Calculated properties

| Crystal | Case | Method | Remark | Fragment magnetic moment from atomic-sphere integration, t = 10.41 fs [Bohr magnetons] | Fragment magnetic moment from atomic-sphere integration, t = 22.27 fs [Bohr magnetons] | Fragment magnetic moment from atomic-sphere integration, t = 35.43 fs [Bohr magnetons] | Fragment magnetic moment from atomic-sphere integration, t = 47.62 fs [Bohr magnetons] | Fragment magnetic moment from atomic-sphere integration, t = 64.22 fs [Bohr magnetons] | Fragment magnetic moment from atomic-sphere integration, t = 85.56 fs [Bohr magnetons] |
|---|---|---|---|---|---|---|---|---|---|
| monoclinic-phase HfO₂ (1̄11), bare prior to replacing O with 2 Cl (3.1 per square nanometre) | recoil ejection of Hf from the surface, kick along the outward normal to the Hf atom, which has 5 Hf-O and 1 Hf-Cl bonds to the surface and lies 2.63 Å below the highest atom, 1.31 nm² cell at 0 K, one trajectory after a recoil of 22.56 eV, the departing fragment being the kicked atoms with any ligands that hung on them, less any that have broken away | r²SCAN molecular dynamics | may be off, as the trajectory didn't conserve energy well | 0.00 | 0.00 | 0.00 | 0.00 | 0.00 | 0.00 |